Relaxed structures from a DFT study of these cases:
- an O vacancy with added N near the interface of amorphous SiO2 on β-Ga2O3(-201)
- an O vacancy near the interface of amorphous SiO2 on β-Ga2O3(-201)

They can include metastable forms and reference structures, such as a clean host or a free molecule. Learned potentials proposed many of the starting structures, and made any amorphous part.

A periodic cell (Ga60NO155Si33, charge +1, net moment 2 μB), relaxed in HSE06:
249
Lattice="10.5862 0 0 0.3246 10.5813 0 0 0 27.0751" pbc="T T T"
Ga 4.101 6.841 0.301
Ga 7.992 0.607 0.362
Ga 10.256 2.912 0.65
Ga 1.751 4.779 0.692
O 9.771 1.133 0.846
O 3.502 5.181 0.854
O 5.814 7.187 0.923
O 8.044 9.415 0.906
O 1.417 3.047 1.127
O 8.971 6.553 1.055
O 2.066 0.338 1.22
Ga 6.375 8.851 1.32
O 10.76 8.902 1.271
O 6.941 1.647 1.414
O 3.038 8.009 1.39
O 4.11 2.393 1.493
O 6.284 4.49 1.482
O 5.136 10.12 1.541
O 9.067 3.873 1.597
O 0.833 5.988 1.706
Ga 4.547 4.102 2.22
Ga 0.143 0.097 2.272
Ga 5.315 1.226 2.333
Ga 7.433 3.243 2.297
Ga 6.57 6.119 2.344
Ga 9.03 8.478 2.276
Ga 2.467 2.109 2.408
Ga 1.483 7.561 2.423
Ga 3.518 9.622 2.412
Ga 9.685 5.481 2.537
O 7.191 8.024 2.983
O 0.776 1.539 3.313
O 1.702 9.324 3.333
O 9.52 10.072 3.266
O 2.968 3.694 3.407
O 5.07 5.693 3.405
O 10.028 7.304 3.424
O 3.469 0.755 3.466
O 5.776 2.881 3.464
O 7.948 5.35 3.46
O 6.351 0.124 3.656
O 8.517 2.296 3.67
O 4.52 8.559 3.697
O 10.703 4.404 3.753
O 2.307 6.558 3.806
Ga 8.025 0.619 4.163
Ga 10.217 2.701 4.187
Ga 1.834 4.837 4.228
Ga 4.033 6.89 4.265
Ga 6.182 9.065 4.253
Ga 1.545 9.419 5.219
Ga 3.412 0.934 5.301
Ga 5.595 3.075 5.265
Ga 7.772 5.229 5.291
Ga 9.939 7.322 5.282
O 5.084 1.411 5.896
O 7.275 3.563 5.876
O 9.451 5.663 5.91
O 1.023 7.781 5.874
O 3.208 9.846 5.868
O 0.06 0.03 6.026
O 8.738 8.504 6.02
O 7.89 0.715 6.05
O 2.267 2.132 6.108
O 10.095 2.815 6.071
O 4.447 4.239 6.108
O 1.683 4.919 6.101
O 6.588 6.409 6.054
O 3.853 7.026 6.119
O 6.02 9.162 6.086
Ga 9.394 10.041 7.025
Ga 6.098 0.361 7.117
Ga 0.691 1.561 7.066
Ga 8.298 2.465 7.06
Ga 2.895 3.667 7.112
Ga 10.506 4.551 7.091
Ga 5.057 5.783 7.099
Ga 2.082 6.666 7.082
Ga 7.205 7.924 7.098
Ga 4.236 8.795 7.109
O 9.489 1.229 8.078
O 3.274 5.405 8.124
O 0.532 6.085 8.127
O 5.447 7.559 8.106
O 2.688 8.199 8.125
O 7.615 9.685 8.082
O 4.855 10.346 8.13
O 6.777 1.882 8.172
O 1.102 3.332 8.151
O 8.949 3.953 8.174
O 1.676 0.5 8.342
O 8.23 6.841 8.339
O 10.402 8.969 8.284
O 3.907 2.613 8.424
O 6.085 4.731 8.351
Ga 9.939 7.281 8.825
Ga 1.512 9.393 8.848
Ga 3.361 0.935 8.943
Ga 7.774 5.153 8.905
Ga 5.601 3.062 8.972
Ga 9.308 1.375 9.902
Ga 5.269 7.689 9.947
Ga 7.447 9.847 9.93
Ga 0.939 3.474 10.001
Ga 3.14 5.49 9.964
O 9.156 10.28 10.424
O 0.379 1.823 10.544
O 4.796 6.009 10.5
O 6.957 8.159 10.475
O 2.631 3.85 10.627
O 2.007 6.724 10.735
O 9.829 7.334 10.69
O 4.164 8.924 10.719
O 1.359 9.426 10.716
O 6.006 0.447 10.761
O 3.102 1.026 10.802
O 5.618 3.279 10.834
O 7.661 5.231 10.789
O 10.351 4.595 10.921
O 8.316 2.32 11.258
Ga 7.983 7.061 11.615
Ga 10.23 9.183 11.597
Ga 0.474 6.179 11.701
Ga 2.674 8.255 11.68
Ga 1.405 0.815 11.816
Ga 5.731 4.955 11.805
Ga 4.774 10.505 11.821
Ga 6.441 1.911 11.994
Ga 8.768 4.159 11.976
Ga 3.533 2.865 12.074
O 8.682 8.658 12.485
O 10.394 0.197 12.621
O 6.37 6.492 12.642
O 2.905 10.038 12.637
O 4.747 1.615 12.741
O 0.732 7.863 12.825
Ga 9.125 1.431 12.92
O 1.916 2.315 12.925
O 4.191 4.467 12.863
O 8.977 5.958 12.941
O 1.422 5.158 13.011
O 3.61 7.308 13.022
N 5.696 9.399 13.124
O 6.968 3.677 13.175
O 7.497 0.766 13.331
O 9.691 3.12 13.328
Ga 7.526 9.523 13.571
Ga 0.832 3.56 13.748
Ga 3.072 5.712 13.653
Ga 5.375 7.633 13.733
Si 8.425 6.568 14.427
O 7.414 7.846 14.543
Si 0.574 7.878 14.462
Si 6.985 3.856 14.837
O 0.887 9.384 14.928
O 9.801 7.21 15.033
O 7.805 5.239 15.149
O 1.678 6.846 15.056
O 4.82 7.23 15.404
O 7.652 2.534 15.513
O 5.496 3.965 15.503
O 0.744 4.194 15.454
O 9.259 0.383 15.619
O 3.141 5.148 15.664
Si 1.504 5.492 15.974
Si 0.488 10.433 16.099
O 1.15 1.133 16.291
Si 8.101 1.258 16.396
O 3.228 2.786 16.42
Si 4.181 4.082 16.42
Si 4.856 8.018 16.774
O 3.908 9.358 16.832
O 6.857 0.334 16.876
O 6.381 8.473 17.138
Si 2.117 1.997 17.299
O 0.938 5.949 17.378
O 0.518 9.529 17.42
O 8.892 1.722 17.708
O 4.486 4.564 17.935
O 4.25 7.125 17.994
Si 6.75 9.784 17.999
O 3.031 1.045 18.197
O 8.083 4.138 18.185
O 1.294 2.938 18.328
Si 3.809 10.101 18.286
O 9.136 6.414 18.714
Si 4.87 5.895 18.823
O 6.468 6.117 18.816
Si 10.754 6.268 18.772
O 5.361 10.12 18.815
Si 8.435 2.724 18.872
Si 0.992 9.2 18.935
O 7.991 9.527 19.011
Si 7.893 5.454 19.112
O 2.579 9.44 19.13
O 0.749 7.656 19.3
O 7.068 2.19 19.562
Si 0.617 3.437 19.729
O 0.545 5.049 19.736
O 9.71 2.828 19.849
O 10.543 10.096 19.811
O 4.298 5.882 20.33
Si 9.001 9.794 20.262
O 7.891 4.959 20.647
O 8.105 0.449 21.103
Si 6.939 1.548 21.057
O 1.403 3.048 21.056
O 5.491 0.871 21.283
O 9.105 8.557 21.298
O 3.317 10.276 21.725
Si 4.387 5.58 21.941
Si 7.293 4.343 22.027
O 7.32 2.726 22.086
Si 4.136 0.81 22.166
O 3.541 2.29 22.168
O 5.731 4.716 22.162
Si 2.337 3.329 22.339
O 3.027 4.788 22.338
O 0.883 8.794 22.53
Si 9.825 8.654 22.756
Si 2.163 9.778 22.815
O 4.51 6.867 22.918
O 8.259 4.916 23.174
O 1.192 0.587 23.288
O 9.278 9.997 23.496
O 9.319 7.34 23.556
O 4.548 0.508 23.697
O 1.469 3.092 23.711
O 3.054 9.19 24.022
Si 8.266 6.225 24.121
O 6.732 6.652 24.24
Si 0.923 1.718 24.382
Si 5.218 7.177 24.377
Si 4.394 9.889 24.645
O 9.932 1.597 24.73
O 5.514 8.757 24.653
Si 8.996 0.246 24.879
O 7.681 0.736 25.647
O 8.712 5.815 25.602
O 4.291 6.665 25.581
O 1.668 1.424 25.806
O 9.915 9.71 25.917
O 4.073 10.464 26.125
O 0.227 7.238 26.314
O 1.792 9.378 26.334
Si 2.251 0.169 26.662
O 10.697 4.646 26.722
Si 0.36 8.789 26.694
Si 9.778 6.052 26.764

A periodic cell (Ga60NO155Si33, net moment 1 μB), relaxed in HSE06:
249
Lattice="10.5862 0 0 0.3246 10.5813 0 0 0 27.0751" pbc="T T T"
Ga 4.103 6.852 0.308
Ga 7.994 0.611 0.373
Ga 10.26 2.912 0.665
Ga 1.754 4.782 0.698
O 9.777 1.132 0.843
O 3.506 5.185 0.839
O 5.82 7.196 0.918
O 8.044 9.418 0.906
O 1.427 3.045 1.115
O 8.968 6.553 1.056
O 2.07 0.338 1.217
Ga 6.376 8.858 1.338
O 10.76 8.904 1.271
O 6.939 1.658 1.411
O 3.036 8.017 1.387
O 4.115 2.397 1.49
O 6.29 4.493 1.474
O 5.135 10.129 1.538
O 9.066 3.881 1.591
O 0.829 6 1.693
Ga 4.553 4.107 2.22
Ga 0.148 0.096 2.281
Ga 5.317 1.232 2.343
Ga 7.436 3.25 2.307
Ga 6.576 6.121 2.34
Ga 9.031 8.482 2.282
Ga 2.473 2.115 2.41
Ga 1.484 7.563 2.432
Ga 3.522 9.627 2.423
Ga 9.686 5.485 2.546
O 7.197 8.023 2.982
O 0.78 1.547 3.305
O 1.704 9.329 3.332
O 9.523 10.075 3.263
O 2.97 3.703 3.394
O 5.069 5.698 3.387
O 10.031 7.304 3.422
O 3.475 0.762 3.466
O 5.781 2.888 3.463
O 7.949 5.344 3.458
O 6.366 0.116 3.64
O 8.53 2.29 3.657
O 10.716 4.396 3.736
O 4.536 8.553 3.679
O 2.319 6.549 3.791
Ga 8.032 0.62 4.175
Ga 10.223 2.701 4.203
Ga 1.84 4.835 4.241
Ga 4.041 6.889 4.269
Ga 6.189 9.065 4.263
Ga 1.542 9.428 5.23
Ga 3.412 0.943 5.311
Ga 5.596 3.086 5.272
Ga 7.773 5.235 5.3
Ga 9.934 7.329 5.29
O 3.217 9.845 5.844
O 5.095 1.412 5.873
O 7.285 3.561 5.862
O 9.462 5.659 5.892
O 1.028 7.777 5.85
O 0.056 0.043 6.017
O 6.584 6.421 6.034
O 8.727 8.516 6.002
O 7.894 0.722 6.05
O 2.261 2.147 6.092
O 10.096 2.818 6.073
O 4.441 4.258 6.089
O 1.681 4.922 6.102
O 3.852 7.033 6.109
O 6.018 9.17 6.083
Ga 9.389 10.048 7.035
Ga 6.094 0.37 7.126
Ga 0.697 1.568 7.083
Ga 8.299 2.47 7.074
Ga 2.896 3.678 7.121
Ga 10.506 4.554 7.109
Ga 5.053 5.796 7.103
Ga 2.08 6.674 7.085
Ga 7.198 7.933 7.104
Ga 4.231 8.808 7.119
O 9.494 1.231 8.086
O 3.272 5.423 8.121
O 0.529 6.096 8.118
O 5.445 7.56 8.095
O 2.675 8.212 8.096
O 7.609 9.688 8.081
O 4.847 10.368 8.104
O 6.771 1.892 8.156
O 1.099 3.325 8.158
O 8.944 3.965 8.16
O 1.696 0.496 8.323
O 6.096 4.73 8.325
O 8.24 6.833 8.307
O 10.406 8.963 8.25
O 3.921 2.624 8.382
Ga 9.935 7.29 8.83
Ga 7.773 5.161 8.909
Ga 1.51 9.398 8.855
Ga 3.373 0.956 8.962
Ga 5.6 3.072 8.971
Ga 9.347 1.343 9.927
Ga 7.421 9.838 9.948
Ga 0.951 3.432 10.033
Ga 3.129 5.532 9.974
Ga 5.264 7.68 9.954
O 6.973 8.121 10.439
O 9.143 10.257 10.409
O 4.818 5.981 10.474
O 0.41 1.779 10.578
O 2.629 3.886 10.612
O 9.818 7.312 10.683
O 4.163 8.921 10.658
O 1.306 9.416 10.686
O 5.972 0.409 10.778
O 3.14 1.151 10.777
O 5.629 3.256 10.824
O 7.664 5.216 10.783
O 2.026 6.77 10.761
O 10.358 4.582 10.924
O 8.321 2.301 11.255
Ga 7.976 7.046 11.617
Ga 10.221 9.177 11.601
Ga 0.494 6.186 11.683
Ga 2.692 8.373 11.74
Ga 5.732 4.931 11.805
Ga 1.475 0.711 11.901
Ga 4.635 10.486 11.911
Ga 6.417 1.847 11.976
Ga 3.531 2.817 12.015
Ga 8.771 4.147 11.978
O 8.662 8.647 12.47
O 10.375 0.175 12.634
O 6.367 6.474 12.643
O 2.917 10.014 12.671
O 4.749 1.608 12.77
O 4.19 4.428 12.835
O 0.696 7.854 12.831
Ga 9.125 1.425 12.902
O 1.919 2.315 12.922
O 8.963 5.945 12.945
O 1.406 5.157 13.013
O 3.63 7.273 13.004
N 5.694 9.379 13.122
O 6.971 3.68 13.173
O 7.499 0.757 13.338
O 9.684 3.112 13.338
Ga 3.075 5.679 13.589
Ga 7.516 9.514 13.561
Ga 0.834 3.543 13.735
Ga 5.36 7.621 13.724
Si 8.42 6.556 14.428
Si 0.56 7.866 14.461
O 7.422 7.84 14.55
Si 6.981 3.854 14.826
O 0.846 9.367 14.949
O 9.801 7.176 15.048
O 1.678 6.854 15.058
O 7.797 5.233 15.162
O 0.75 4.185 15.448
O 4.836 7.234 15.416
O 7.643 2.538 15.523
O 5.493 3.959 15.5
O 9.244 0.38 15.64
O 3.143 5.145 15.653
Si 1.507 5.492 15.95
Si 0.476 10.431 16.099
O 1.136 1.134 16.293
Si 8.09 1.262 16.399
O 3.227 2.784 16.434
Si 4.176 4.084 16.408
Si 4.857 8.024 16.776
O 3.909 9.363 16.846
O 6.842 0.349 16.898
O 6.378 8.481 17.163
Si 2.106 1.995 17.294
O 0.947 5.936 17.37
O 0.515 9.548 17.438
O 8.88 1.722 17.718
O 4.489 4.568 17.927
O 4.249 7.134 18.003
Si 6.741 9.797 18.013
O 3.007 1.043 18.208
O 8.073 4.14 18.192
O 1.283 2.935 18.331
Si 3.802 10.104 18.294
O 9.137 6.415 18.705
Si 4.867 5.896 18.814
O 6.466 6.122 18.826
Si 10.757 6.266 18.752
O 5.353 10.134 18.834
Si 8.426 2.726 18.875
Si 0.993 9.199 18.94
O 7.983 9.539 19.029
Si 7.893 5.461 19.11
O 2.58 9.434 19.147
O 0.745 7.652 19.294
O 7.062 2.197 19.578
Si 0.608 3.441 19.724
O 0.537 5.052 19.732
O 10.548 10.088 19.833
O 9.701 2.833 19.856
O 4.297 5.875 20.327
Si 9.001 9.799 20.27
O 7.897 4.971 20.65
O 8.117 0.459 21.115
Si 6.946 1.552 21.069
O 1.389 3.059 21.059
O 5.504 0.866 21.308
O 9.095 8.561 21.309
O 3.323 10.273 21.726
Si 4.39 5.58 21.935
Si 7.298 4.35 22.027
O 3.539 2.293 22.138
O 7.327 2.733 22.096
Si 4.135 0.814 22.166
O 5.735 4.718 22.164
Si 2.336 3.331 22.331
O 3.031 4.787 22.34
O 0.881 8.794 22.532
Si 9.822 8.659 22.762
Si 2.163 9.778 22.812
O 4.513 6.866 22.914
O 8.262 4.923 23.177
O 1.193 0.59 23.277
O 9.281 10.003 23.502
O 9.32 7.346 23.564
O 4.52 0.533 23.709
O 1.482 3.089 23.712
O 3.05 9.191 24.021
Si 8.268 6.228 24.129
O 6.734 6.654 24.245
Si 0.934 1.715 24.382
Si 5.221 7.187 24.37
O 5.522 8.772 24.612
Si 4.39 9.892 24.641
O 9.944 1.596 24.733
Si 9.003 0.25 24.888
O 8.715 5.814 25.607
O 4.294 6.696 25.581
O 7.689 0.744 25.652
O 1.69 1.413 25.795
O 9.917 9.709 25.917
O 4.079 10.442 26.13
O 0.223 7.239 26.311
O 1.791 9.375 26.33
Si 2.258 0.16 26.666
O 10.701 4.646 26.721
Si 0.36 8.787 26.699
Si 9.781 6.05 26.773

A periodic cell (Ga60NO155Si33, charge -1), relaxed in HSE06:
249
Lattice="10.5862 0 0 0.3246 10.5813 0 0 0 27.0751" pbc="T T T"
Ga 4.106 6.856 0.319
Ga 7.996 0.613 0.383
Ga 10.266 2.911 0.681
Ga 1.76 4.783 0.708
O 9.783 1.129 0.841
O 3.512 5.184 0.835
O 5.825 7.2 0.918
O 8.045 9.419 0.909
O 1.437 3.041 1.11
O 8.969 6.551 1.054
O 2.075 0.336 1.214
O 10.761 8.905 1.269
O 6.939 1.664 1.409
O 3.037 8.022 1.387
Ga 6.378 8.862 1.357
O 4.12 2.397 1.492
O 6.294 4.493 1.472
O 5.135 10.134 1.535
O 9.066 3.887 1.585
O 0.828 6.01 1.682
Ga 4.56 4.106 2.228
Ga 0.156 0.094 2.289
Ga 7.44 3.252 2.317
Ga 6.582 6.121 2.34
Ga 9.035 8.486 2.29
Ga 5.32 1.233 2.354
Ga 2.48 2.116 2.417
Ga 1.489 7.563 2.443
Ga 3.529 9.628 2.436
Ga 9.689 5.489 2.554
O 7.205 8.022 2.984
O 0.785 1.552 3.297
O 1.71 9.331 3.333
O 9.528 10.078 3.261
O 2.973 3.707 3.389
O 5.073 5.7 3.381
O 10.037 7.307 3.42
O 3.482 0.763 3.47
O 5.785 2.889 3.467
O 7.951 5.343 3.457
O 6.38 0.106 3.629
O 8.544 2.285 3.644
O 0.146 4.39 3.717
O 4.554 8.545 3.67
O 2.334 6.54 3.78
Ga 8.039 0.621 4.184
Ga 10.23 2.702 4.212
Ga 1.847 4.834 4.254
Ga 4.051 6.888 4.28
Ga 6.2 9.064 4.28
Ga 1.546 9.434 5.244
Ga 3.419 0.945 5.327
Ga 5.6 3.091 5.284
Ga 7.771 5.25 5.309
Ga 9.931 7.342 5.3
O 7.296 3.565 5.843
O 1.035 7.774 5.83
O 3.23 9.839 5.832
O 5.109 1.409 5.861
O 9.472 5.659 5.869
O 0.062 0.053 6.015
O 7.903 0.732 6.046
O 6.578 6.437 6.026
O 8.721 8.532 5.989
O 2.265 2.155 6.086
O 10.104 2.825 6.071
O 4.441 4.263 6.09
O 1.685 4.924 6.103
O 3.853 7.034 6.11
O 6.019 9.178 6.089
Ga 9.386 10.059 7.047
Ga 6.095 0.381 7.146
Ga 0.709 1.572 7.101
Ga 8.305 2.482 7.074
Ga 2.903 3.674 7.143
Ga 10.507 4.564 7.113
Ga 5.053 5.806 7.121
Ga 2.079 6.677 7.089
Ga 7.194 7.947 7.124
Ga 4.232 8.814 7.138
O 9.503 1.241 8.078
O 6.775 1.912 8.139
O 8.944 3.981 8.146
O 3.272 5.426 8.121
O 0.523 6.11 8.106
O 5.443 7.567 8.102
O 2.665 8.22 8.08
O 7.614 9.703 8.085
O 4.846 10.378 8.098
O 1.104 3.333 8.154
O 10.416 8.964 8.231
O 1.722 0.495 8.324
O 6.107 4.729 8.311
O 8.256 6.831 8.274
O 3.932 2.608 8.387
Ga 9.934 7.303 8.845
Ga 7.774 5.176 8.919
Ga 1.512 9.406 8.865
Ga 3.396 0.941 9.027
Ga 5.605 3.077 8.987
Ga 9.345 1.361 9.923
Ga 0.956 3.445 10.038
Ga 3.13 5.555 9.982
Ga 5.258 7.713 9.986
Ga 7.409 9.862 9.979
O 6.992 8.12 10.395
O 9.149 10.27 10.393
O 4.824 5.994 10.459
O 0.415 1.789 10.556
O 2.632 3.905 10.6
O 4.128 8.954 10.622
O 5.959 0.467 10.737
O 2.01 6.786 10.742
O 9.812 7.329 10.685
O 1.29 9.423 10.684
O 3.123 1.183 10.814
O 5.636 3.281 10.826
O 7.669 5.239 10.776
O 10.364 4.601 10.91
O 8.336 2.343 11.217
Ga 10.209 9.196 11.616
Ga 0.484 6.207 11.682
Ga 7.942 7.084 11.658
Ga 2.695 8.396 11.724
Ga 5.726 4.948 11.814
Ga 1.48 0.73 11.893
Ga 6.41 1.849 11.976
Ga 3.523 2.827 12.008
Ga 8.769 4.173 11.964
Ga 4.66 10.462 12.128
O 8.657 8.675 12.479
O 10.379 0.201 12.627
O 6.356 6.48 12.638
O 2.875 10.021 12.684
O 4.745 1.662 12.787
O 4.178 4.446 12.83
O 0.685 7.854 12.833
Ga 9.124 1.451 12.868
O 1.909 2.337 12.923
O 8.964 5.948 12.94
O 1.404 5.178 13.013
O 3.619 7.293 12.976
O 6.968 3.687 13.169
O 7.503 0.796 13.278
O 9.68 3.135 13.325
N 5.663 9.434 13.279
Ga 7.427 9.532 13.528
Ga 3.082 5.71 13.578
Ga 0.826 3.565 13.725
Ga 5.357 7.704 13.709
Si 8.431 6.537 14.441
Si 0.563 7.846 14.461
O 7.46 7.809 14.564
Si 6.984 3.843 14.818
O 0.834 9.35 14.952
O 1.707 6.858 15.062
O 9.837 7.112 15.064
O 7.825 5.197 15.17
O 0.745 4.188 15.448
O 4.838 7.171 15.398
O 7.631 2.517 15.521
O 5.497 3.946 15.506
O 9.231 0.36 15.647
O 3.139 5.125 15.669
Si 1.512 5.49 15.943
Si 0.463 10.416 16.092
O 1.125 1.121 16.29
Si 8.075 1.242 16.392
O 3.234 2.762 16.442
Si 4.179 4.069 16.404
Si 4.854 7.991 16.737
O 3.896 9.327 16.834
O 6.832 0.339 16.916
O 6.368 8.454 17.157
Si 2.106 1.972 17.284
O 0.953 5.932 17.369
O 0.508 9.539 17.44
O 8.869 1.706 17.714
O 4.494 4.544 17.933
O 4.249 7.115 17.99
Si 6.726 9.769 18.002
O 2.992 1.006 18.2
O 8.071 4.129 18.192
O 1.287 2.912 18.331
Si 3.794 10.067 18.277
Si 10.755 6.253 18.742
O 9.134 6.403 18.704
Si 4.864 5.882 18.802
O 6.464 6.11 18.839
O 5.34 10.105 18.83
Si 8.422 2.712 18.866
Si 0.986 9.182 18.935
O 7.967 9.513 19.031
Si 7.891 5.45 19.107
O 2.574 9.406 19.147
O 0.733 7.638 19.3
O 7.057 2.195 19.58
Si 0.604 3.426 19.712
O 0.531 5.036 19.724
O 9.697 2.818 19.849
O 10.54 10.069 19.834
O 4.293 5.866 20.322
Si 8.991 9.782 20.261
O 7.904 4.96 20.652
O 8.112 0.446 21.109
Si 6.945 1.542 21.064
O 1.379 3.051 21.057
O 5.503 0.856 21.308
O 9.082 8.552 21.314
O 3.318 10.26 21.723
Si 4.39 5.568 21.925
Si 7.3 4.339 22.022
O 3.533 2.281 22.127
O 7.326 2.721 22.098
Si 4.129 0.803 22.158
O 5.735 4.706 22.158
Si 2.332 3.321 22.322
O 3.032 4.775 22.336
O 0.872 8.786 22.535
Si 9.812 8.653 22.762
Si 2.157 9.768 22.808
O 4.513 6.849 22.914
O 8.257 4.912 23.18
O 1.191 0.582 23.272
O 9.273 9.998 23.505
O 9.311 7.339 23.567
O 4.508 0.528 23.704
O 1.484 3.079 23.707
O 3.045 9.178 24.016
Si 8.267 6.216 24.134
O 6.731 6.64 24.255
Si 0.938 1.705 24.38
Si 5.219 7.177 24.369
O 5.522 8.766 24.59
Si 4.386 9.881 24.634
O 9.948 1.589 24.73
Si 9.002 0.245 24.892
O 8.722 5.802 25.608
O 4.292 6.703 25.585
O 7.693 0.744 25.658
O 1.7 1.402 25.788
O 9.919 9.703 25.915
O 4.081 10.426 26.125
O 10.807 7.238 26.305
O 1.791 9.37 26.326
Si 2.262 0.151 26.668
O 10.71 4.644 26.722
Si 0.361 8.783 26.702
Si 9.788 6.045 26.778
